Computed values

Task: estimate the HSE06 on r2SCAN geometries result for an O atom (bonded to 2 In, 1 Ga and 1 Zn; to 2 In and 1 Ga without the defect; 2.10 Å from the defect) at an O vacancy holding two H (charge 0; as two H on metals; the missing O was bonded to 2 In and 1 Zn; nearest metals In at 2.0 Å, In at 2.1 Å, Zn at 2.2 Å, Ga at 2.9 Å and Zn at 3.3 Å) in InGaZnO$_4$ (amorphous, quench rate = 3 K/ps) (remark: such values missed their lab check; a learned potential made the glass).
Answer: ¹⁷O quadrupole coupling C_Q (eQV_zz/h) 2.25 MHz